Simulation summary

compound, symmetry, system, theory, remark, total magnetic moment per atom [μB per atom]
CoPtF6, R-3, "(10-10) surface, 5.8 Å film", DFT (r2SCAN), doubtful, 0.50
(11-20) Co3Ni2Ag surface, P-6m2, 3.8 Å film, DFT (r2SCAN), -, 1.26
YErNi6Si4, P6/mmm, -, DFT (PBEsol), not the ground state, 0.23
(110) protactinium(IV) chloride surface, I4_1/amd, 11.7 Å film, hybrid DFT (HSE06), -, 0.20
(010) ferrous tantalate surface, C2/m, 7.5 Å film, DFT (PBEsol), -, 0.44
LaMnSi, P4/nmm, "(100) surface, 8.0 Å film", DFT (PBEsol), -, 0.34
FeAu4Zn3, P4/mmm, -, DFT (PBEsol), -, 0.36
(10-10) FeIrGa surface, P-62m, 10.3 Å film, optPBE-vdW, -, 0.98
(001) V2TaNbO8 surface, Immm, 10.0 Å film, DFT (r2SCAN), -, 0.33
(110) ScTa4Fe5 surface, P4/mmm, 4.3 Å film, DFT (PBEsol), -, 0.08
Zr2Mn3Ge4, Fmmm, -, DFT (r2SCAN), -, 0.64
(100) MnCr2WO8 surface, Cmmm, 9.5 Å film, hybrid DFT (HSE06), not the ground state, 0.75
BaYbLuNiO5, Imm2, -, DFT (PBEsol), 4f moments left out, 0.12
(11-20) Co2PdNi surface, P-6m2, 5.1 Å film, HISS, "doubtful: the cells may be in different spin or electronic states, so their differences needn't come from the stated change", 1.30
Rb2MnI6, Fm-3m, -, PBEsol+SOC, -, 0.35
Mn3P, Cmcm, "(001) surface, 5.2 Å film", DFT (PBEsol), not the ground state; doubtful, 1.21
BaVNiP2, I-4m2, -, DFT (r2SCAN), -, 0.21
(10-10) YbFe2 surface, P6_3/mmc, 8.6 Å film, optPBE-vdW, 4f moments left out, 1.35
MnFe2Ni2, R-3m, -, BEEF-vdW, -, 1.99
WCo5, P-62m, -, DFT (r2SCAN), -, 1.06
TmNi2P2, I4/mmm, -, HSE03, -, 0.27
(101) WFe5Al4 surface, P4/mmm, 11.3 Å film, BEEF-vdW, -, 0.35
(100) potassium manganese trichloride surface, P4/mbm, 3.4 Å film, DFT (PBEsol), not the ground state, 1.00
(100) Fe3PtNi3 surface, I4mm, 6.4 Å film, DFT (r2SCAN), -, 1.71